First-principles data

| crystal | space group | functional | result |
|---|---|---|---|
| YPd2Zn5 | Immm | DFT-r2SCAN | nearest-neighbour bond length d(Pd–Zn) 2.50 Å; nearest-neighbour bond length d(Y–Pd) 3.04 Å |
| Sr3Al2ZrO8 | P-3m1 | DFT-r2SCAN | nearest-neighbour bond length d(Al–O) 1.69 Å; nearest-neighbour bond length d(Zr–O) 2.08 Å; nearest-neighbour bond length d(Sr–O) 2.24 Å |
| Ca3Ag2In4 | C2/m | DFT-r2SCAN | nearest-neighbour bond length d(Ag–In) 2.80 Å; nearest-neighbour bond length d(Ca–In) 3.24 Å; nearest-neighbour bond length d(Ca–Ag) 3.25 Å |
| Sr4BiTe2Br | I4/mmm | r²SCAN+rVV10 | nearest-neighbour bond length d(Sr–Bi) 3.25 Å; nearest-neighbour bond length d(Sr–Br) 3.32 Å; nearest-neighbour bond length d(Sr–Te) 3.32 Å |
| CaMg9Ni3 | C2/m | DFT-r2SCAN | nearest-neighbour bond length d(Mg–Ni) 2.69 Å; nearest-neighbour bond length d(Ca–Mg) 3.27 Å |
| HgSn4Br8 | C2/m | r²SCAN+rVV10 | nearest-neighbour bond length d(Sn–Br) 2.74 Å; nearest-neighbour bond length d(Hg–Br) 3.97 Å |
| Ca2ScHfBi4 | P2/m | r²SCAN+rVV10 | nearest-neighbour bond length d(Hf–Bi) 2.98 Å; nearest-neighbour bond length d(Sc–Bi) 3.00 Å; nearest-neighbour bond length d(Ca–Bi) 3.19 Å |
| MgNi2Ga5 | Immm | DFT-r2SCAN | nearest-neighbour bond length d(Ni–Ga) 2.32 Å; nearest-neighbour bond length d(Mg–Ni) 2.86 Å |